Computed values

a Ge dangling bond (backed by two O and one Ge) with P in place of the Ge near the interface of GeO2 on Ge(001) (model 2), 1.2 Å into the amorphous GeO2 from interface 1
functional: hybrid DFT (HSE06)
remark: one site in one model; one charge is only metastable; the defect moves or rebonds away from this site; its depth differs with its charge; this method missed its lab check
transition level above valence band of Ge (+1/0): -0.07 eV